Ti4AuC2Sb [P-6m2] was studied in PET-OMat-S (machine-learned potential), where its elastic constant C44 equals 59.19 GPa, its Poisson's ratio (Hill average) equals 0.302, its longitudinal speed of sound in a polycrystal equals 5.444 km/s, its transverse speed of sound in a polycrystal equals 2.897 km/s and its elastic Debye temperature equals 394.5 K.

Cu substituting for Ni (Cu_Ni) in Heusler LiNi2Ge (1 out of 16) was studied in r2SCAN-L (remark: doubtful: it includes the strain energy of another functional's geometry), where its substitution energy equals 0.4 eV.

Within HSE06, MgAg2SiS4 [Fmm2] is found to have a median energy of the optical transitions of 7.663 eV.

Within r2SCAN, the (11-20) surface plane of Hf4InC2Sb [P-6m2] (6.7 Å thick layer) is found to have a surface energy of 2.0 J/m2.

Within rMS-RPBEl, Ti substituting for Cr (Ti_Cr) (next to 8 Cr) in V3Cr4 [R-3] (1 out of 16) (remark: doubtful: it includes the strain energy of another functional's geometry) is found to have a substitution energy of 0.4 eV.

A two-dimensional crystal of Sn2PtSe6 [R-3] (2 ML) was studied in rev-vdW-DF2 (remark: doubtful: two programs disagree under rev-vdW-DF2), where its calculated smallest direct gap equals 1.235 eV.

TiV3Rh4 [I4/mmm] was studied in MACE-MPA-0 (machine-learned potential), where its volume equals 14 Å³/atom.

A neutral Hf vacancy (V_Hf) (next to 2 Hf, 4 In and 8 Zn) in Hf2Zn3In [Fmmm] (36-site supercell) was studied in N12, where its density of states within about 0.4 eV of the Fermi level equals 0.540 states/eV per atom.

A neutral Y vacancy (V_Y) in YAlGe [I4/mmm] (30-atom simulation cell, with respect to the elemental phases) was studied in r2SCAN+rVV10 (remark: doubtful), where its formation energy equals 3.1 eV.

Within PBEsol, the (11-20) surface plane of RhZn2Ga [P63/mmc] (10.4 Å thick layer) is found to have a surface energy of 1.3 J/m2.

Within HSE06, a neutral Mn-on-Cr antisite defect (Mn_Cr) in Mn2Cr3AlS8 [R-3m] (28-atom simulation cell, with respect to the elemental phases) (remark: doubtful: it includes the strain energy of another functional's geometry) is found to have a formation energy of 1.1 eV.

The (010) surface plane of AuCuF6 [P21/c] (11.0 Å thick layer) was studied in LDA (remark: doubtful: it includes the strain energy of another functional's geometry), where its surface energy equals 0.9 J/m2.